{"compound": "fully NH-covered TiN(111), with NH on the N sites that continue the bulk lattice", "system": "surface N atom (bonded to 3 Ti, and to Al of the adsorbate; level with the adsorbate-free surface's top heavy atom) beside the adsorbed product of the step N-H* + AlMe2(OiPr) → N-AlMe(OiPr)* + CH4, θ = 1.08 nm⁻²", "method": "PBEsol ΔSCF on r2SCAN+rVV10 geometries", "remark": "its lab check passed, but had no case like this; an idealized termination; the product may have lower forms", "core-level N 1s binding energy (from the Fermi level, calibrated to one measured line) [eV]": 396.11, "core-level N 1s binding-energy shift (relative to the substrate's own line) [eV]": -1.33}
{"compound": "(11-20) 4H-SiC with a nitrided SiO2 dielectric", "system": "N atom (bonded to 1 C at 1.55 Å and 2 Si at 1.78 to 1.80 Å; bonded to the added C; 0.9 Å into the 4H-SiC from the interface) at C on Si's site (charge 0; 0.9 Å into the 4H-SiC from the interface) in a stack", "method": "HSE06 ΔSCF", "remark": "atoms' shifts narrowly missed their lab check; one small model of the interface", "core-level N 1s binding energy (from the valence band maximum of 4H-SiC, calibrated to one measured line) [eV]": 396.44}
{"compound": "β-Si3N4 (0001) facet functionalized with OH at 6.0/nm² and NH at 6.0/nm²", "system": "surface N atom (bonded to H and Si, and to O of the adsorbate; donating an H bond to O; 1.3 Å below the adsorbate-free surface's top heavy atom) beside adsorbed atomic O, θ = 0.67 nm⁻²", "method": "PBEsol ΔSCF on r2SCAN+rVV10 geometries", "remark": "its lab check passed, but had no case like this; the surface is metastable, as it has a lower form; a bond of the surface opens", "core-level N 1s binding energy (from the vacuum level of the adsorbate-free surface, calibrated to one measured line) [eV]": 405.39, "core-level N 1s binding-energy shift (relative to the substrate's own line) [eV]": 2.47}
{"compound": "pristine MgO(100)", "system": "N atom (in a molecule with no bond to the surface; bonded to 2 C and Hf; one of 3 alike) of intact adsorbed HfCp(NMe2)3, θ = 0.71 nm⁻²", "method": "r2SCAN ΔSCF on r2SCAN+rVV10 geometries", "remark": "its lab check passed, but had no case like this", "core-level N 1s binding energy (from the vacuum level of the adsorbate-free surface, calibrated to one measured line) [eV]": 402.97}